Task: estimate the r2SCAN+rVV10 result for a free-standing (100) slab of antipolar orthorhombic (Pbca) ZrO₂ with 6 cation layers (both surfaces with 1 × (2 F in place of one O) per 27 Å² cell each, indexed to a 10.1 Å × 5.3 Å × 5.1 Å cell) (remark: not checked against measurements).
Answer: change from the bulk in the spacing between cation layers 1 and 2 (counted from the surface, mean of both faces) 0.7 %, change from the bulk in the spacing between cation layers 2 and 3 (counted from the surface, mean of both faces) 0.1 % and change from the bulk in the spacing between cation layers 3 and 4 (counted from the surface, mean of both faces) 0.0 %

Q: What does r2SCAN+rVV10 give for a t-Hf₀.₅Zr₀.₅O₂ (110) slab in vacuum (P42/nmc, 6 cation layers) (indexed on a 3.6 × 3.6 × 5.2 Å cell, Hf and Zr in alternate planes, at +3% biaxial strain, bare, held to its symmetry) (remark: this method missed its lab check; keeps its phase only while its symmetry is held)?
A: The change from the bulk in the spacing between cation layers 1 and 2 (counted from the surface, mean of both faces) is 1.9 %, the change from the bulk in the spacing between cation layers 2 and 3 (counted from the surface, mean of both faces) is 1.2 % and the change from the bulk in the spacing between cation layers 3 and 4 (counted from the surface, mean of both faces) is 0.6 %.

Task: estimate the r2SCAN+rVV10 result for an unsupported (001) thin film of β-phase (C2/m) Ga₂O₃ with a thickness of 8 cation layers (indices based on a 12.2 × 3.0 × 5.8 Å unit cell, bare surfaces) (remark: this method missed its lab check).
Answer: change from the bulk in the spacing between cation layers 1 and 2 (counted from the surface, mean of both faces) 1.4 %, change from the bulk in the spacing between cation layers 2 and 3 (counted from the surface, mean of both faces) 2.0 %, change from the bulk in the spacing between cation layers 3 and 4 (counted from the surface, mean of both faces) -0.1 % and change from the bulk in the spacing between cation layers 4 and 5 (counted from the surface, mean of both faces) 0.0 %

Task: estimate the r2SCAN+rVV10 result for a slab model of the cubic HfO₂ (110) surface (Fm-3m, free-standing, 8 cation layers) (nothing adsorbed on either face) (remark: this method missed its lab check; the film left that phase as it relaxed, and what it became depends on the search).
Answer: change from the bulk in the spacing between cation layers 1 and 2 (counted from the surface, mean of both faces) -30.6 %, change from the bulk in the spacing between cation layers 2 and 3 (counted from the surface, mean of both faces) 33.4 %, change from the bulk in the spacing between cation layers 3 and 4 (counted from the surface, mean of both faces) -19.6 % and change from the bulk in the spacing between cation layers 4 and 5 (counted from the surface, mean of both faces) 22.6 %

Q: What does r2SCAN+rVV10 give for a free-standing (100) film of 6 cation layers cut from brookite (Pbca) TiO2 (indexed on a 9.2 × 5.4 × 5.1 Å cell, with 1 × (O replaced by NH) on each face per 28 Å² cell) (remark: not checked against measurements)?
A: The change from the bulk in the spacing between cation layers 1 and 2 (counted from the surface, mean of both faces) is -3.3 %, the change from the bulk in the spacing between cation layers 2 and 3 (counted from the surface, mean of both faces) is 0.0 % and the change from the bulk in the spacing between cation layers 3 and 4 (counted from the surface, mean of both faces) is -0.9 %.

Q: What does r2SCAN+rVV10 give for a free-standing (0001) film of 2 cation layers cut from wurtzite (P63mc) AlN (2×2 cell, with 1 × (N³⁻ added on the positive face and N³⁻ taken off on the negative face) per 33 Å² cell, faces named by its polarization as cut) (remark: not checked against measurements; the film left that phase as it relaxed, and what it became depends on the search; the phase may yet survive in DFT)?
A: The change from the bulk in the spacing between cation layers 1 and 2 (counted from the polarization's positive face) is -3.0 %.

Q: What does r2SCAN+rVV10 give for an unsupported w-GaN(0001) film (P6_3mc, 3 cation layers) (2×2 cell, with 1 × (N³⁻ added on the positive face and N³⁻ taken off on the negative face) per 35 Å² cell) (remark: not checked against measurements)?
A: The change from the bulk in the spacing between cation layers 1 and 2 (counted from the polarization's positive face) is 0.5 % and the change from the bulk in the spacing between cation layers 2 and 3 (counted from the polarization's positive face) is -0.1 %.

Task: estimate the r2SCAN+rVV10 result for a free-standing fluorite-type CeO₂ (Fm-3m) nanosheet with (110) faces and 8 cation layers (4 H₂O adsorbed on each surface per 42 Å² cell) (remark: not checked against measurements).
Answer: change from the bulk in the spacing between cation layers 1 and 2 (counted from the surface, mean of both faces) 2.3 %, change from the bulk in the spacing between cation layers 2 and 3 (counted from the surface, mean of both faces) -1.2 %, change from the bulk in the spacing between cation layers 3 and 4 (counted from the surface, mean of both faces) 1.0 % and change from the bulk in the spacing between cation layers 4 and 5 (counted from the surface, mean of both faces) -0.6 %

Q: What does r2SCAN+rVV10 give for a free-standing (110) film of 14 cation layers cut from zinc blende (F-43m) ZnO (indices based on a 4.5 × 4.5 × 4.5 Å unit cell, bare surfaces) (remark: this method missed its lab check)?
A: The change from the bulk in the spacing between cation layers 1 and 2 (counted from the surface, mean of both faces) is -17.2 %, the change from the bulk in the spacing between cation layers 2 and 3 (counted from the surface, mean of both faces) is 4.3 %, the change from the bulk in the spacing between cation layers 3 and 4 (counted from the surface, mean of both faces) is -1.8 %, the change from the bulk in the spacing between cation layers 4 and 5 (counted from the surface, mean of both faces) is 0.9 %, the change from the bulk in the spacing between cation layers 5 and 6 (counted from the surface, mean of both faces) is -0.4 % and the change from the bulk in the spacing between cation layers 6 and 7 (counted from the surface, mean of both faces) is 0.3 %.